Calculated properties

When a (101)-oriented surface of hafnium antimonide Hf₅Sb₃ (I4/mcm, tetragonal) is calculated with DFT-r2SCAN, the work function is 3.9 eV.

When NdAcON(210) (P4/mmm, tetragonal) is calculated with DFT-r2SCAN, the work function is 2.5 eV.

We ran DFT-r2SCAN on the (0001) surface of TiInB (P-3m1) and found that its work function is 4.2 eV.

We ran DFT-r2SCAN on intermetallic Pt₅Al₃(111) (Cmmm, orthorhombic) and found that its work function is 4.8 eV.

We ran DFT-r2SCAN on intermetallic La₂Cu₂Pb(061) (Cmmm, orthorhombic) and found that its work function is 3.2 eV.

We ran DFT-r2SCAN on a (001)-oriented surface of rubidium zirconium niobium oxide Rb₂Zr₂Nb₅O₁₀ (I4/mmm, tetragonal) and found that its work function is 1.4 eV.

When a (100)-oriented surface of cobalt osmium silicide CoOs₃Si₄ (Im-3m, cubic) is calculated with DFT-r2SCAN, the work function is 4.6 eV.

When ordered MnCoNiSn₀.₅Ge₀.₅(112) (Pmmm, orthorhombic) is calculated with DFT-r2SCAN, the work function is 4.6 eV.

When a (0001)-oriented surface of titanium gallium nitride Ti₈Ga₅N₄ (P-6m2, hexagonal) is calculated with DFT-r2SCAN, the work function is 4.2 eV.

We ran DFT-r2SCAN on a (331)-oriented surface of cobalt titanium silicide Co₂TiSi (Fm-3m, cubic) and found that its work function is 3.9 eV.

When HfTa₂Nb₂W₁₂Os₂(11-20) (R-3m, rhombohedral) is calculated with DFT-r2SCAN, the work function is 4.7 eV.

We ran DFT-r2SCAN on the (011) surface of MnAl (Pmma) and found that its work function is 4.5 eV.